PBEsol run on Li2TaNbO6 (No. 148) finished: lattice constant a = 5.157 Å, lattice constant c = 13.70 Å, density = 6.058 g/cm³, mean distance to the nearest neighbour = 1.979 Å
LAK run on InAlO3 (No. 161) finished: hole mass (harmonic mean over directions) = 2.829 m_e
PBEsol run on ZrTiO4 (No. 65), -0.5% biaxial strain in the (001) plane finished: longest distance from Ti to its first shell of neighbours = 1.993 Å, strain normal to the (001) plane = 0.346 %
optB88-vdW run on Au7Ag3Sn2Bi3 (No. 156), at 1.5 GPa finished: density of states within about 0.4 eV of the Fermi level = 0.348 states/eV per atom
PBEsol run on CdMn2ZnTe4 (No. 8), -2% biaxial strain in the (001) plane finished: volume = 30.2 Å³ per atom
PBEsol run on NaSb (No. 123) finished: mean Fermi velocity = 11.01 10⁵ m/s
PBE+D3(BJ) run on ZnGa2S4 (No. 111) finished: computed smallest direct gap = 2.131 eV
PBE run on KMgF3 fluoroperovskite, +1% biaxial strain in the (110) plane, other dimensions held finished: energy relative to the unstrained cell = 0.821 meV/atom, mean in-plane stress, positive in tension = 1.569 GPa
PBEsol run on CuCdGaO3 (P3m1) finished: volume = 11.0 Å³ per atom
PBE run on CoAl (No. 166), no spin finished: lattice constant a = 2.698 Å, lattice constant c = 11.64 Å, density = 5.833 g/cm³, mean distance to the nearest neighbour = 2.488 Å [observed: CoAl (B2, Pm-3m): density = 6.14 g/cm³ (from lattice parameters)]
PET-OMat-S (machine-learned potential) run on Fe2Pt2PdNi3 (No. 25) finished: lowest optical phonon at the zone centre (negative if imaginary) = 90.45 cm⁻¹
HSE06@PBE run on AlTaO4 (No. 12) finished: computed band gap = 6.04 eV